DFT results

With B3LYP-D4/C-PCM with no outer waters, we obtain for [Cr(C<sub>3</sub>H<sub>4</sub>N<sub>2</sub>)(OH)(H<sub>2</sub>O)<sub>4</sub>]²⁺ dissolved in water (octahedral, quartet, ligand bound by 1 ring N, protonated at ring N; ligand, in any protonation state: imidazole) a bond length from Cr to the ligand's ring N of 2.023 Å, a bond length from Cr to hydroxide of 1.860 Å, a shortest bond length from Cr to water of 2.029 Å and a longest bond length from Cr to water of 2.085 Å.

Calculations on the [Cr(C<sub>3</sub>H<sub>4</sub>N<sub>2</sub>)(H<sub>2</sub>O)<sub>5</sub>]3+ cation in aqueous media (octahedral, quartet, ligand bound by 1 ring N, protonated at ring N; ligand, in any protonation state: imidazole) with B3LYP-D4/C-PCM with no outer waters yield a bond length from Cr to the ligand's ring N of 2.004 Å, a shortest bond length from Cr to water of 1.997 Å and a longest bond length from Cr to water of 2.028 Å.